RPBE//rev-vdW-DF2 run on elementary step *HCHO → *CH2 + *O on Rh(111) in the presence of 1.9 adsorbed MeCp per nm², 1.57 nm² cell finished: reaction barrier measured from the adsorbed reactant = 1.09 eV, transition-state energy relative to the separately adsorbed products = 1.32 eV
optB88-vdW//rev-vdW-DF2 run on TiCl4(ads) → TiCl3(ads) + Cl(ads) on C54 TiSi2(111) (Si termination, N(CH3)2 precoverage 3.7 nm⁻²), 1.36 nm² cell (remark: the same calculation in rev-vdW-DF2 missed its lab check on clean surfaces' barriers; the surface itself rearranges; the layer rearranges into a higher form than its reference, and a lower one may exist) finished: reaction barrier measured from the adsorbed reactant = 1.25 eV, transition-state energy referenced to the vapour-phase reactant = 0.38 eV